Simulation summary

Formula & Space group & Theory & Mixing energy relative to Sc$_3$Au$_4$ and Hf$_3$Au$_4$ in the I4/mmm structure [meV/atom] \\
\hline
intermetallic Hf$_5$ScAu$_8$ & Amm2 & DFT (PBEsol) & 25.91 \\